compound; case; method; remark; min. d(H···O), H-bond with surface O-H as the donor [angstrom]; largest adsorption-induced change in C-C bond length [angstrom]; largest Δd(C-O) on adsorption [angstrom]
acetone adsorbed on amorphous SiO2 with 2.1 OSiMe3 and 2.1 OH per nm²; coverage 0.69 per nm², intact; r2SCAN+rVV10; "distant slab atoms move, so it may depend on the cell's size; one small patch, and a learned potential made the glass; the surface is metastable, as it has a lower form; at best metastable, as a reacted form is lower in r2SCAN+rVV10"; 1.65; -0.015; 0.013